Hf4GaN2 (hafnium gallium nitride) in No. 63 / r2SCAN meta-GGA / volume 14.9 Å³ per atom
Ra3Sc4O9 (radium scandium oxide) in No. 166 / r2SCAN meta-GGA / hole mass (in the ab plane) 1.7 m_e / hole mass (along c) 6.2 m_e
Pd-Cu-Au compound PdCuAu2 in No. 225 / r2SCAN meta-GGA / mean Bader basin volume (Pd) 14.9 Å³ / mean Bader basin volume (Cu) 11.2 Å³ / mean Bader basin volume (Au) 18.0 Å³
V-Fe-Pd-Pt compound VFePdPt in No. 119 / r2SCAN meta-GGA / colour CIELAB (L*) 82 / colour CIELAB (a*) 1 / colour CIELAB (b*) 2 / colour CIELAB (C*) 2
NiCoV4O12 (nickel cobalt vanadium oxide) in No. 1 / r²SCAN+U / mean Bader basin volume (Ni) 8.9 Å³ / mean Bader basin volume (Co) 9.2 Å³ / mean Bader basin volume (V) 7.4 Å³ / mean Bader basin volume (O) 15.6 Å³
La3MoO7 in P212121 / HSE06 hybrid DFT / theoretical least direct gap 2.18 eV
Nd-Zn-Sn compound NdZnSn in No. 194 / r2SCAN meta-GGA / interband ε2 (3 eV) 15 / interband ε2 (5 eV) 8.6
Sc-Mn-Ru compound Sc4MnRu3 in No. 139 / r2SCAN meta-GGA / net magnetic moment 0.00 μB per atom
ordered LaNi2Sb0.5P1.5 in No. 115 / r2SCAN meta-GGA / band centre from the Fermi level (filled shells, Sb 5s) -10.15 eV / electrons per atom (filled shells, Sb 5p) 3.3 / band centre from the Fermi level (filled shells, Sb 5p) -4.36 eV / electrons per atom (filled shells, P 3p) 3.7 / band centre from the Fermi level (filled shells, P 3p) -4.17 eV
Ta-Nb-Mo compound Ta2Nb6Mo in No. 2 / r2SCAN meta-GGA / reflectance (450 nm) 55 % / reflectance (550 nm) 55 % / reflectance (633 nm) 56 % / reflectance (650 nm) 56 %
BaPd4Si2 (barium palladium silicide) in No. 136 / r2SCAN meta-GGA / plasma frequency 3.81 eV / rms Fermi velocity 3.87 ×10⁵ m/s / resistivity times mean free path 14.9 ×10⁻¹⁶ Ω m² / lowest plasma frequency 3.36 eV / highest plasma frequency 4.58 eV / resistivity times mean free path along best axis 12.6 ×10⁻¹⁶ Ω m²
ScIrSi in P-62m / r2SCAN meta-GGA / interband ε2 (0.5 eV) 25 / interband ε2 (0.75 eV) 23 / interband ε2 (1 eV) 18 / interband ε2 (1.25 eV) 19 / interband ε2 (1.5 eV) 16 / interband ε2 (2 eV) 17